## the reaction TiI3* → TiI2* + I* on Si-terminated C54-TiSi2(111)
harmonic transition-state theory on RPBE//rev-vdW-DF2 results
log10 k$_{fwd}$ (s⁻¹) at 200 °C: 10.2
log10 k$_{fwd}$ (s⁻¹) at 300 °C: 10.5
log10 k$_{fwd}$ (s⁻¹) at 400 °C: 10.8
log10(k$_{rev}$/s⁻¹) at 300 °C, per site at unit coverages: 9.3

## gas-phase reaction ZnCl(hfac) → ZnCl + hfac, hfac: hexafluoroacetylacetonato
a collision-limit estimate on r²SCAN-D4//PBE0-D3(BJ) results
remark: not checked against measurements
log10 of the upper-bound first-order rate constant (s⁻¹) in the high-pressure limit at 200 °C: -25.2
log10 of the upper-bound first-order rate constant (s⁻¹) in the high-pressure limit at 300 °C: -17.3
log10 of the upper-bound first-order rate constant (s⁻¹) in the high-pressure limit at 400 °C: -11.8